Simulation summary

formula & space group & method & remark & formation energy [eV/atom] \\
\hline
WScBaNaO6 & F-43m, No. 216 & hybrid DFT (HSE06) & - & -2.8 \\
BiSn3Cd3As2Sb3 & Cm, No. 8 & DFT (r2SCAN) & - & -0.1 \\
As4Se3 & R-3m, No. 166 & vdW-DF-cx & doubtful: it includes the strain energy of another functional's geometry & -0.1 \\
Sn2CuSrSi & I4mm, No. 107 & optB86b-vdW & - & -0.3 \\
Co2Fe3 & C2/m & rev-vdW-DF2 & doubtful: it includes the strain energy of another functional's geometry & 0.0 \\
Sc2NiGa3 & P3m1 & vdW-DF2 & - & -0.5 \\
Rh2Hf2AsP & P-4m2, No. 115 & DFT-PBEsol & - & -1.0 \\
MgMo2O4 & Fd-3m & DFT (r2SCAN) & - & -1.9 \\
GaInZrHf & P4mm, No. 99 & DFT (r2SCAN) & - & -0.4 \\
YLaAl4 & F-43m, No. 216 & DFT-PBEsol & - & -0.5 \\
Cu2BeGeTeSe3 & P1, No. 1 & r²SCAN+D3(BJ) & - & -0.4 \\
AuFe4Sc & F-43m, No. 216 & MACE-MPA-0 (machine-learned potential) & - & -0.1 \\